DFT results

With r²SCAN, we obtain for an extra Pb atom in amorphous SiO2 (charge +1, Fermi level at mid-gap, mean over cells' lowest sites) (remark: not checked against measurements; a learned potential made the glass) an insertion energy relative to bulk Pb of 1.60 eV and a dissolution energy with respect to a free Pb atom of -1.22 eV.
With LAK on r2SCAN geometries, we obtain for an O atom (bonded to 1 In and 3 Ga; 2.77 Å from the defect) at an O vacancy holding one H (charge +1; as H on metal; the missing O was bonded to 2 Ga and 1 Zn; nearest metals Ga at 1.9 Å, Zn at 1.9 Å, Ga at 2.4 Å, Ga at 2.4 Å and Ga at 3.4 Å) in non-crystalline In–Ga–Zn oxide with [In]:[Ga]:[Zn] = 2:1:1 (remark: such values missed their lab check; a learned potential made the glass) a C_Q (e²qQ/h) of ¹⁷O of 1.98 MHz.
Calculations on the reaction Mo(CO)6 → MoC6O6* (in which the surface's Si-O bond parts) on SiO2 (amorphous, dried, strained exposed Si, 1.4 free OH/nm²) (1.45 nm² cell) with r2SCAN+rVV10 (remark: not checked against measurements; one patch of a glass that a learned potential made; the slab has a lower form) yield a final-state energy with products adsorbed, relative to reactants at infinite separation of -0.35 eV.
Calculations on randomly placed interstitial O atoms in aluminium [Fm-3m] (5.8 per 100 lattice sites) with PBEsol yield a d_min(O–O) of 2.72 Å, a closest O···Al contact of 1.86 Å and a d_min(Al–Al) of 2.67 Å.